{"compound": "Sr2SeS", "space_group": "P4/mmm", "system": "(110) surface, 6.2 Å film", "method": "DFT-PBE", "ionization energy [eV]": 4.61}
{"compound": "alpha-Ga", "system": "(001)-oriented surface, slab thickness = 11.6 Å", "observed": "Ga (Cmce): work function = 4.1 eV", "method": "DFT-PBEsol", "work function [eV]": 4.18}
{"compound": "Mo2FeRbO8", "space_group": "P-3m1", "system": "(10-10)-oriented surface, slab thickness = 4.9 Å", "method": "DFT (LDA)", "work function [eV]": 4.99}
{"compound": "AlScGa2In4N8", "space_group": "C2", "method": "GFN1-xTB (tight binding)", "shear modulus (Hill average) [GPa]": 33.89, "Young's modulus (Hill average) [GPa]": 89.78, "highest zone-centre vibration of the computed cell [cm⁻¹]": 551.5, "Poisson's ratio (Hill average)": 0.325, "longitudinal speed of sound in a polycrystal [km/s]": 4.667, "transverse speed of sound in a polycrystal [km/s]": 2.378}
{"compound": "ZrHfN2I2", "space_group": "R3m", "system": "atomically thin sheet, number of layers: 1", "method": "PBE+D3(BJ)", "mean distance to the nearest neighbour [Å]": 2.451, "height between the outermost atoms [Å]": 6.946, "lattice constant a [Å]": 3.692}
{"compound": "SnGe", "space_group": "F-43m", "system": "In substituting for Sn, 12.5% In", "method": "DFT (LDA)", "density of states within about 0.4 eV of the Fermi level [states/eV per atom]": 0.173}
{"compound": "HfGeSi2O8", "space_group": "C222", "method": "DFT-PBEsol", "transverse speed of sound in a polycrystal [km/s]": 3.532, "elastic Debye temperature [K]": 541.2}
{"compound": "MoTaGe2Si2", "space_group": "C2/m", "system": "(100)-oriented surface, slab thickness = 4.1 Å", "method": "DFT-PBE", "work function [eV]": 4.33}